Computed values

Within MACE-MPA-0 (machine-learned potential), monoclinic Co3NiTi8 (C2/m, No. 12) is found to have a mean atomic volume of 14.5 Å³ per atom.
tetragonal CoRh (P4/mmm, No. 123) was studied in HSE06, where its calculated bandgap energy equals 0.00 eV.